adsorbate-free amorphous InGaZnO4, one impact of a neutral 25 eV H atom, normal incidence, aimed 0.1 Å from the highest In atom, on a line passing 1.69 Å from O at the top and 0.10 Å from In 1.2 Å below the top, slab at 0 K
functional: r2SCAN molecular dynamics
remark: not checked against measurements; the pseudopotentials make the closest collision's repulsion too high; one trajectory, not a mean; a learned potential made the glass
no. of slab bonds still broken at the end: 0.00

WBr5* dissociation into WBr4* and Br* on the Si-terminated (112) surface of tetragonal WSi2 with 5.6 preadsorbed I atoms per nm², slab cell with a surface area of 1.24 nm²
functional: harmonic transition-state theory on optB88-vdW//rev-vdW-DF2
remark: the same calculation in rev-vdW-DF2 missed its lab check on clean surfaces' barriers; the layer has a lower arrangement that the search missed; the surface itself rearranges; the layer rearranges into a higher form than its reference, and a lower one may exist; may include a further rebuilding of the surface; any barrier to entering the layer is left out; may be too fast, as any rise to the separated fragments isn't counted
log10 of the reactive sticking coefficient at 300 °C, neglecting site blocking by the layer: -3.1

clean W(110), N atom (bonded to 2 C and Si, and to W of the surface) of intact adsorbed SiMe3(NEt2), surface coverage 0.88 nm⁻²
functional: r2SCAN ΔSCF on r2SCAN+rVV10 geometries
remark: its lab check passed, but had no case like this
EB(N 1s) (EF = 0, calibrated to one experimental line): 399.31 eV

reaction HCOOH* → HCO* + OH* on Ru(0001) precovered with 1.9 (MeCp) per nm², slab cell with a surface area of 1.59 nm²
functional: harmonic transition-state theory on rev-vdW-DF2
remark: this method missed its lab check on clean surfaces' barriers; any barrier to entering the layer is left out
log10 of the reactive sticking coefficient at 300 °C, neglecting site blocking by the layer: -0.3